[r2SCAN shifted to the HSE06 gap] BaAgNpO5 in C2/c: refractive index at long wavelengths = 2.15, electronic permittivity = 4.61, refractive index at 589 nm = 2.30, birefringence at long wavelengths = 0.081, birefringence at 589 nm = 0.153, onset of direct absorption at 1 per μm = 2.47 eV
[r2SCAN+U+rVV10 shifted to the HSE06 gap] NaCaTiCl6 in C2/c: refractive index at long wavelengths = 1.75, electronic permittivity = 3.07, refractive index at 589 nm = 1.79, birefringence at long wavelengths = 0.031, birefringence at 589 nm = 0.035, onset of direct absorption at 1 per μm = 2.89 eV
[r2SCAN shifted to the HSE06 gap] TlTa(PO4)2 in C2/m: refractive index at long wavelengths = 1.78, electronic permittivity = 3.16, refractive index at 589 nm = 1.81, birefringence at long wavelengths = 0.029, birefringence at 589 nm = 0.033, Abbe number = 31
[r2SCAN shifted to the HSE06 gap] LuAM (Lu4Al2O9) in P21/c: refractive index at long wavelengths = 1.85, electronic permittivity = 3.41, refractive index at 589 nm = 1.87, birefringence at long wavelengths = 0.019, birefringence at 589 nm = 0.019, Abbe number = 54
[r2SCAN+rVV10 shifted to the HSE06 gap] Tl3IF2 in P21/m: refractive index at long wavelengths = 2.26, electronic permittivity = 5.13, refractive index at 589 nm = 2.40, birefringence at long wavelengths = 0.057, birefringence at 589 nm = 0.078, Abbe number = 12
[r2SCAN shifted to the HSE06 gap] spodumene (LiAlSi2O6): refractive index at long wavelengths = 1.63, electronic permittivity = 2.66, refractive index at 589 nm = 1.64, birefringence at long wavelengths = 0.012, birefringence at 589 nm = 0.012, Abbe number = 88; vs lab value: refractive index = 1.67 (spodumene, at 589 nm, single value), size of the birefringence = 0.015 (spodumene (kunzite), single crystal, at 589 nm)
[r2SCAN shifted to the HSE06 gap with spin–orbit coupling] Li4I3Br in Pmn21: refractive index at long wavelengths = 1.78, electronic permittivity = 3.18, refractive index at 589 nm = 1.82, birefringence at long wavelengths = 0.007, birefringence at 589 nm = 0.009, Abbe number = 29
[r2SCAN+rVV10 shifted to the HSE06 gap] La3ZnAlSe7 in P63: refractive index at long wavelengths = 2.65, electronic permittivity = 7.01, refractive index at 589 nm = 2.85, birefringence at long wavelengths = 0.114, birefringence at 589 nm = 0.140, Abbe number = 10
[r2SCAN+rVV10 shifted to the HSE06 gap] C8H16CuN8Pt in P-1: refractive index at long wavelengths = 1.69, electronic permittivity = 2.86, refractive index at 589 nm = 1.71, birefringence at long wavelengths = 0.154, birefringence at 589 nm = 0.161, Abbe number = 43
[r2SCAN shifted to the HSE06 gap] Rb3LiOsO4 in C2/c: refractive index at long wavelengths = 1.88, electronic permittivity = 3.55, refractive index at 589 nm = 1.96, birefringence at long wavelengths = 0.100, birefringence at 589 nm = 0.099, onset of direct absorption at 1 per μm = 2.21 eV
[r2SCAN shifted to the HSE06 gap] RbLiCrO4 in P63: refractive index at long wavelengths = 1.82, electronic permittivity = 3.32, refractive index at 589 nm = 1.88, birefringence at long wavelengths = 0.000, birefringence at 589 nm = 0.004, Abbe number = 19
[r2SCAN shifted to the HSE06 gap] Rb3Cd2Cl2F5 in I4/mmm: refractive index at long wavelengths = 1.57, electronic permittivity = 2.47, refractive index at 589 nm = 1.59, birefringence at long wavelengths = 0.035, birefringence at 589 nm = 0.038, Abbe number = 57
[r2SCAN shifted to the HSE06 gap] SrBiO(BO3) in C2/m: refractive index at long wavelengths = 2.00, electronic permittivity = 3.99, refractive index at 589 nm = 2.05, birefringence at long wavelengths = 0.089, birefringence at 589 nm = 0.100, Abbe number = 26
[r2SCAN+rVV10 shifted to the HSE06 gap] RbYSe4 in P4/nbm: refractive index at long wavelengths = 2.57, electronic permittivity = 6.60, refractive index at 589 nm = 2.85, birefringence at long wavelengths = 0.539, birefringence at 589 nm = 0.745, onset of direct absorption at 1 per μm = 2.46 eV
[r2SCAN+rVV10 shifted to the HSE06 gap] C12H9ClN2O4S in Cc: refractive index at long wavelengths = 1.82, electronic permittivity = 3.33, refractive index at 589 nm = 1.89, birefringence at long wavelengths = 0.357, birefringence at 589 nm = 0.407, Abbe number = 15
[r2SCAN+rVV10 shifted to the HSE06 gap] Na2TbAcSe4 in P2/m: refractive index at long wavelengths = 2.33, electronic permittivity = 5.42, refractive index at 589 nm = 2.48, birefringence at long wavelengths = 0.120, birefringence at 589 nm = 0.157, Abbe number = 11